In experiments on GaP (F-43m), the band gap is 2.24 eV (sphalerite, 298 K). Within GLLB-SC, zinc-blende GaP [F-43m] is found to have a theoretical bandgap of 2.54 eV. Na₆O₂ClI [No. 123] was studied in PBE0@PBE, where its theoretical bandgap equals 4.20 eV. Experimentally, Ga0.6In0.4P (alloy, F-43m) has a band gap of 1.85 eV (approximate, 30-35 nm film made by In ion implantation into GaP(111) and annealing). In2Ga3P5 [Imm2] was studied in PBE0@PBE, where its theoretical bandgap equals 2.28 eV. Experiment gives bulk Ta2N (phase not stated) a band gap of 0 eV (metallic, no gap). Within LDA, a (110)-oriented surface of Ta₂N (ditantalum nitride) [No. 141] (film thickness 6.2 Å) is found to have a theoretical bandgap of 0.00 eV. Within WC, a nanosheet of Pt₃HfS₃Te₄Se is found to have a theoretical bandgap of 0.00 eV. In the lab, bulk BN (phase not stated) shows a band gap of 6.4 eV (300 K, indirect). the wurtzite boron nitride (10-10) surface (film thickness 8.8 Å) was studied in r2SCAN, where its theoretical bandgap equals 4.29 eV. the Cd₂CaC₃N₆ (010) surface [No. 12] (film thickness 16.0 Å) was studied in PBE0@PBE, where its theoretical bandgap equals 4.42 eV. ordered AlAs₀.₅P₀.₅ [No. 156] was studied in PBE, where its theoretical bandgap equals 1.68 eV.